r2SCAN + SOC gives Cu2GaAlO4 (P-3m1) an intrinsic S_aa(900 K) of -311 uV/K and an intrinsic Seebeck coefficient along the c axis at 900 K of -858 uV/K.

DFT-r2SCAN predicts that HfCu8Au3 (R3m) has an electric field gradient V_zz at Hf of -4.29 ×10²¹ V/m², an absolute value of eQV_zz/h at the hafnium nucleus of 350 MHz and a highest-frequency Hf NQR line of 75.0 MHz.

DFT-r2SCAN gives BaSr2Al (P4mm) an EFG asymmetry (Ba) of 0.00 and an EFG asymmetry (Al) of 0.00.

r2SCAN + SOC predicts that YCr3Fe9 (Imm2) has an orbital magnetic moment of yttrium with spins along [0 −0.38 1] of -0.007 μB and an yttrium orbital moment m_orb for S ∥ a of -0.005 μB.

DFT-r2SCAN predicts that Cu10Fe2Sb4S13 (I-42m) has a Weiss temperature of 78 K.

r2SCAN+rVV10 shifted to the HSE06 gap gives Fr2Rb2CdSb2 (R-3m) a direct optical absorption coefficient α at λ = 589 nm of 6.3 per μm and an ideal solar cell efficiency for a 0.5 μm thick absorber with direct absorption only of 14.6 %.

r2SCAN+rVV10 gives the 121Sb Mössbauer spectrum of CeSb (cerium antimonide) (P4/mmm) an EFG asymmetry (Sb) of 0.02.

r2SCAN+rVV10 gives ZnInAsSe (R3m) a Zn RMS displacement per axis at 0 K of 0.050 Å, an In RMS displacement per axis at 0 K of 0.042 Å, an As RMS displacement per axis at 0 K of 0.043 Å and a Se RMS displacement per axis at 0 K of 0.044 Å.

r2SCAN with HSE06 band edges predicts that the S_N defect in Ba(N3)2 (barium azide) (P2_1/m) (Wyck. 2e, frac. coords [0.78, 0.25, 0.58]) (remark: further charges may be stable) has a classical hole capture barrier (q = -1) of 0.69 eV.

DFT-r2SCAN predicts that amorphous Fe0.69Co0.18Y0.13 (remark: a learned potential made the glass; the density missed its lab check) has a mean coordination by solid-angle shells of 12.325 and a mean bond length by solid-angle shells of 2.70 Å.

DFT-r2SCAN gives IrPt4Cu3 (I4/mmm) an electric field gradient V_zz at Ir of -2.01 ×10²¹ V/m², an EFG asymmetry (Ir) of 0.00, an absolute value of eQV_zz/h at the iridium nucleus of 39.7 MHz, a highest-frequency Ir NQR line of 19.9 MHz, an electric field gradient V_zz at Pt of 5.24 ×10²¹ V/m² and an EFG asymmetry (Pt) of 0.58.

GW (G0W0 from r2SCAN) gives Ag3AsS4 (silver thioarsenate) (Pmn2_1) a calculated minimum vertical gap between the valence and conduction bands of 1.75 eV, a calculated fundamental gap including spin–orbit effects of 1.74 eV and a calculated lowest direct bandgap including spin-orbit interaction of 1.74 eV.